[r²SCAN+rVV10] Ag4SbTe (R3m): bulk modulus = 48 GPa
[r²SCAN+rVV10] Ti3Hf2GaBiPbO16 (P-1): bulk modulus = 175 GPa
[DFT-PBEsol] ZrMgN2 (I4_1/amd): bulk modulus = 197 GPa
[DFT-r2SCAN] NbTaLi2O6 (R3): bulk modulus = 125 GPa
[DFT-r2SCAN] RuSi2 (Cmce): bulk modulus = 201 GPa
[DFT-r2SCAN] Zr2GeSiSe2 (Immm): bulk modulus = 110 GPa
[r²SCAN+rVV10] hexagonal La2O2S (P-3m1): bulk modulus = 108 GPa
[DFT-r2SCAN] TiTcGe (P-62m): bulk modulus = 204 GPa
[DFT-PBEsol] Ti2In2O7 (Fd-3m): bulk modulus = 195 GPa
[DFT-r2SCAN] Sc6As5Te (C2/m): bulk modulus = 88 GPa
[DFT-r2SCAN] NiZr2Si4SbTe (P4/nmm): bulk modulus = 59 GPa
[DFT-r2SCAN] BeZnSi2N4 (I-4): bulk modulus = 225 GPa
[DFT-r2SCAN] GaFePd2 (I4/mmm): bulk modulus = 171 GPa
[r²SCAN+rVV10] ZnZr5Sb2 (Cmcm): bulk modulus = 115 GPa
[DFT-r2SCAN] CdHgPt (P-62m): bulk modulus = 115 GPa
[DFT-r2SCAN] Al18AuPtBa5 (P4/nmm): bulk modulus = 60 GPa
[DFT-r2SCAN] Re7CN2 (P-6m2): bulk modulus = 389 GPa
[DFT-r2SCAN] Hf9Si8N16 (P31m): bulk modulus = 173 GPa
[DFT-r2SCAN] TiGe (Fm-3m): bulk modulus = 117 GPa
[r²SCAN+U] MnNi15O16 (P-1): bulk modulus = 208 GPa
[DFT-r2SCAN] GaVOs2 (Fm-3m): bulk modulus = 295 GPa
[DFT-PBEsol] Pa3Si (Pm-3m): bulk modulus = 123 GPa
[DFT-r2SCAN] TaHfYB6 (P-6m2): bulk modulus = 242 GPa
[DFT-r2SCAN] HgCu2O4 (Pbcm): bulk modulus = 87 GPa
[r²SCAN+rVV10] Ba2AgAsSe (P63/mmc): bulk modulus = 48 GPa
[r²SCAN+U] V2MnO7 (P2_1): bulk modulus = 50 GPa
[DFT-r2SCAN] monoclinic Nb6C5: bulk modulus = 256 GPa
[r²SCAN+rVV10] K3Li2Ag4Sb3S12 (I-4): bulk modulus = 35 GPa
[DFT-PBEsol] Ti5N4 (I4/m): bulk modulus = 245 GPa
[DFT-r2SCAN] ordered PdIn0.5Al0.5 (P4/mmm): bulk modulus = 147 GPa
[r²SCAN+U] HgMoO4 (C2/c): bulk modulus = 72 GPa
[DFT-r2SCAN] NaCuAl2Si (I4/mmm): bulk modulus = 58 GPa